Calculations on the etch step (*Ge)2(*GeH)Si(OH) + HF(g) → (*Ge)2(*GeH)SiF + H2O(g) (HF replacing OH) on Si₀.₅Ge₀.₅(100) with coadsorbed OH (on every dimer Si) and H (on every dimer Ge) in an alternating-side pattern along the row (at the Si that starts bonded to O at 1.66, Ge at 2.39, Ge at 2.39 and Ge at 2.46 Å, whose 1.66 Å bond breaks, 1.22 nm² cell) with transition-state theory on RPBE//r2SCAN+rVV10 (remark: r2SCAN+rVV10 missed its lab check on barriers; one random arrangement of the alloy) yield a decadic logarithm of the barrier-crossing frequency per vacant site in s⁻¹ from the gas at 1 Torr and 25 °C of -12.0, a decadic logarithm of the barrier-crossing frequency per vacant site in s⁻¹ from the gas at 1 Torr and 250 °C of -5.9, a decadic logarithm of the barrier-crossing frequency per vacant site in s⁻¹ from the gas at 1 Torr and 600 °C of -2.7, a log₁₀[k(25 °C)/s⁻¹] for reaction from the adsorbed complex of -6.3 and a log₁₀[k(250 °C)/s⁻¹] for reaction from the adsorbed complex of 1.7. With r2SCAN, we obtain for an O atom (bonded to 1 In and 2 Ga; 3.87 Å from the defect) at interstitial H (charge -1; as a hydroxyl; nearest metals Ga at 2.4 Å, Ga at 2.6 Å, Zn at 2.9 Å, In at 2.9 Å and Zn at 3.0 Å) in amorphous form of InGaZnO₄ (remark: such values missed their lab check; a learned potential made the glass; it may ionize in a larger cell; metals trap two of the electrons, and in HSE06 such forms are almost never as stable as charge +1; includes a lasting rearrangement of the glass) a NQCC C_Q for ¹⁷O of 5.29 MHz and an EFG tensor asymmetry of 0.25. Calculations on a surface Si atom (bonded to 2 Si and 4 Ti, and to Si of the adsorbate; 0.1 Å above the adsorbate-free surface's top heavy atom) beside intact adsorbed Si2Cl6 on bare C54-TiSi2(001) (coverage 0.64 per nm²) with PBEsol ΔSCF on r2SCAN+rVV10 geometries (remark: its lab check passed, but had no case like this; the thin slab distorts; the surface is metastable, as it has a lower form; partly dissociated, with a bond stretched by over 18%; at best metastable, as a reacted form is lower; a bond of the surface opens) yield a Si 2p3/2 core-level binding energy (CLBE, Fermi-level reference, aligned to one measured peak) of 99.60 eV and a Si 2p3/2 core-level shift with respect to the substrate line of 0.45 eV. Calculations on an O vacancy holding one H (charge 0; with one electron trapped on metals) in amorphous Ga-Zn-O with Ga:Zn = 2:1 with HSE06 on r2SCAN geometries (remark: not checked against measurements; a learned potential made the glass; such forms are almost never the stable ones; some sites may ionize in a larger cell) yield an rms width of the whole ESR spectrum from In, Ga and H hyperfine splittings (mean of 14 sites) of 91.6 mT, a second-moment width √M2 of the whole EPR spectrum from In, Ga and H hyperfine couplings (lowest of 14 sites) of 46.2 mT, an rms width of the whole ESR spectrum from In, Ga and H hyperfine splittings (largest of 14 sites) of 154.8 mT and a 1σ spread over 14 sites in the rms width of the full EPR spectrum due to In, Ga and H hyperfine splittings of 34.6 mT. With B2GP-PLYP-D3(BJ)//ωB97X-D3(BJ), we obtain for the gas-phase dissociation Hf(NHMe)4 → Hf(NHMe)3 + NHMe (remark: not checked against measurements) a bond dissociation energy D_0 of 4.32 eV. With HSE06 on r2SCAN+rVV10 geometries, we obtain for polar orthorhombic (Pca21) Hf₀.₅Zr₀.₅O₂ with Ti on 6.25% of the cation sites ((111) film at -3% biaxial strain, one quasi-random Hf15Zr15Ti2O64 cell, uniform polarization reversal with the polar and spacer layers swapping roles) a theoretical VBM–CBM gap (at the transition state) of 4.62 eV. Calculations on C2H5OH adsorbed on bare Pt(111) (coverage 0.94 per nm², intact) with r2SCAN+rVV10 yield a shortest O-Pt bond length between adsorbate and surface of 2.28 Å, a largest Δd(C-O) on adsorption of 0.029 Å and a largest Δd(C-H) on adsorption of 0.011 Å. Calculations on Rh(CH₃)(CO)₂* + H* → Rh(CO)₂* + CH₄* on RhAl(110) (Al/Rh termination) with r2SCAN+rVV10//rev-vdW-DF2 (remark: this method puts whole depositions too far uphill) yield an energy change of the surface reaction, each species adsorbed on its own of -0.51 eV. With r2SCAN + T-matrix and Boltzmann transport, we obtain for gallium-site aluminum in GaP (gallium phosphide) (neutral, 1e20 defects/cm³) (remark: this method missed its lab check) a mean defect-induced phonon scattering rate at 0.5 THz of 0.0034 ns⁻¹, a mean defect-induced phonon scattering rate at 1 THz of 0.058 ns⁻¹, a mean defect-induced phonon scattering rate at 1.5 THz of 0.32 ns⁻¹, a mean defect-induced phonon scattering rate at 2 THz of 1.2 ns⁻¹ and a mean defect-induced phonon scattering rate at 3 THz of 13 ns⁻¹. Calculations on CH₂C(O)CHCC_ad → CH₂CCHCC_ad + O_ad on the (010) facet of ScSi terminated by both Sc and Si (axis lengths c < a < b) with optB88-vdW//rev-vdW-DF2 (remark: not checked against measurements; the program warned about an electronic state) yield an energy change of the surface reaction, each species adsorbed on its own of -0.08 eV. Calculations on La,Nb-codoped polar orthorhombic HfO₂ (Pca2₁) with 6.25% La and 6.25% Nb on the cation sites (stress-free, one quasi-random Hf28La2Nb2O64 cell, uniform polarization reversal with the polar and spacer layers swapping roles) with PBEsol (remark: not checked against measurements; another path to the same state is lower) yield a switching barrier Eb of 66.4 meV per formula unit. Calculations on O at an interstitial position in the asymmetric Σ33 interface between (2̄ 1̄3 5)- and (3̄ 3̄ 2)-faced bcc Mo grains, 33.6° misorientation (site ranked 86 of 90 from the most stable by a learned potential, 0.72 solute atoms per nm²) with PBEsol + Landauer transport (remark: the same calculation in r2SCAN missed its lab check on pure metals' clean boundaries) yield an additional specific resistance due to the solute of 0.098 fΩ m², a specific resistance of 0.911 fΩ m², a 1 − T̄ for electrons incident from the (2̄ 1̄3 5) grain (T̄ = mean transmission probability) of 53.7 %, a 1 − T̄ for electrons incident from the (3̄ 3̄ 2) grain (T̄ = mean transmission probability) of 53.0 % and a Landauer conductance per unit area of 0.5854 ×10¹⁵ S/m². With transition-state theory on HSE06-D3(BJ)//r2SCAN+rVV10, we obtain for the reaction O-H* + RuO4 → O-RuO3(OH)* at a full inhibitor layer of 1,2,4-triazole (bound by triazole + OH* → C2H2N3* + H2O; 3.4 per nm²) on a-SiO₂ (4.1 OH/nm²) (1.45 nm² cell, gas at 10 Pa) (remark: not checked against measurements; an unconfirmed saddle; its electronic state is in doubt; one patch of a glass that a learned potential made; the slab has a lower form; with estimated vibrations) a log k (base 10, k in s⁻¹) for the surface reaction from the adsorbed state at 250 °C of -7.3. With LAK + Landauer transport, we obtain for the asymmetric 38.8° grain boundary (-8 -11 10)/(16 -5 -2) (Σ95) in fcc Cu (remark: the same calculation in r2SCAN missed its lab check) a specific resistance of 0.210 fΩ m², a 1 − T̄ for electrons incident from the (8̄ 1̄1 10) grain (T̄ = mean transmission probability) of 18.3 %, a 1 − T̄ for electrons incident from the (16 5̄ 2̄) grain (T̄ = mean transmission probability) of 20.1 % and a Landauer conductance per unit area of 0.9117 ×10¹⁵ S/m². With LDA on r2SCAN geometries, we obtain for the antiphase boundary on (110) in CdTe (F-43m) (after sliding sideways from the ideal structure, under 3% compressive strain along the plane's normal, counting the work against that constant stress) (remark: not checked against measurements) a fault energy per unit area of 939 mJ/m². Calculations on the gas-phase reaction InEtCl2 → InCl2 + Et with PBE0-D3(BJ) (remark: not checked against measurements) yield a bond dissociation enthalpy (BDE) at 298 K of 232.0 kJ mol⁻¹ and a reaction entropy change at 298 K, 1 bar of 177 J/(mol K).